TaInSr2O6 [I4/m, tetragonal] was studied in r²SCAN, where its shortest Ta–O bond length equals 1.98 angstrom, its shortest In–O bond length equals 2.14 angstrom and its shortest Sr–O bond length equals 2.60 angstrom.
NiHo2B4O10 [P21/c, monoclinic] was studied in r²SCAN+U, where its shortest B–O bond length equals 1.41 angstrom, its shortest Ni–O bond length equals 2.00 angstrom and its shortest Ho–O bond length equals 2.21 angstrom.
Ba3Bi2TeO9 [P-3c1] was studied in r²SCAN, where its shortest Te–O bond length equals 1.94 angstrom, its shortest Bi–O bond length equals 2.20 angstrom and its shortest Ba–O bond length equals 2.70 angstrom.
Within r²SCAN+rVV10, In3AsSe3 [Pmn21, orthorhombic] is found to have a shortest In–Se bond length of 2.52 angstrom and a shortest In–As bond length of 2.60 angstrom.
Ga2TeS4 [I4/m, tetragonal] was studied in r²SCAN+rVV10, where its shortest Ga–S bond length equals 2.30 angstrom and its shortest Te–S bond length equals 2.70 angstrom.
Within r²SCAN, YAl3O6 [C2/c] is found to have a shortest Al–O bond length of 1.74 angstrom and a shortest Y–O bond length of 2.32 angstrom.
Bi2TeS2 [R3m, rhombohedral] was studied in r²SCAN+rVV10, where its shortest Bi–S bond length equals 2.76 angstrom and its shortest Bi–Te bond length equals 3.00 angstrom.
RhCuO2 [P63/mmc, hexagonal] was studied in r²SCAN, where its shortest Cu–O bond length equals 1.83 angstrom and its shortest Rh–O bond length equals 2.05 angstrom.
La2SiO4CN2 [P21/c, monoclinic] was studied in r²SCAN, where its shortest C–N bond length equals 1.23 angstrom, its shortest Si–O bond length equals 1.61 angstrom and its shortest La–O bond length equals 2.42 angstrom.
Within r²SCAN, ThCu2K2S4 [C2/m, monoclinic] is found to have a shortest Cu–S bond length of 2.35 angstrom, a shortest Th–S bond length of 2.78 angstrom and a shortest K–S bond length of 3.19 angstrom.
ordered BeSe0.5S0.5 [P-4m2, tetragonal] was studied in r²SCAN, where its shortest Be–S bond length equals 2.13 angstrom and its shortest Be–Se bond length equals 2.21 angstrom.
Within r²SCAN, ZnSnO2 [C2/m] is found to have a shortest Zn–O bond length of 1.93 angstrom and a shortest Sn–O bond length of 2.11 angstrom.
Within r²SCAN, DySeO3Cl [Pnma, orthorhombic] is found to have a shortest Se–O bond length of 1.67 angstrom, a shortest Dy–O bond length of 2.20 angstrom and a shortest Dy–Cl bond length of 2.72 angstrom.
Within r²SCAN, LiCdBO3 [P-6] is found to have a shortest B–O bond length of 1.38 angstrom, a shortest Li–O bond length of 1.92 angstrom and a shortest Cd–O bond length of 2.22 angstrom.
Tb2OS2 [P21/c, monoclinic] was studied in r²SCAN, where its shortest Tb–O bond length equals 2.26 angstrom and its shortest Tb–S bond length equals 2.75 angstrom.
CoHC5O4 [C2/m, monoclinic] was studied in r²SCAN, where its shortest H–C bond length equals 1.08 angstrom, its shortest C–O bond length equals 1.25 angstrom, its minimum C–C interatomic distance equals 1.39 angstrom and its shortest Co–O bond length equals 2.00 angstrom.